- SrLaPd₄As₄ [Cmmm]: PBEsol mean distance from La to its 16 nearest neighbours 3.327 Å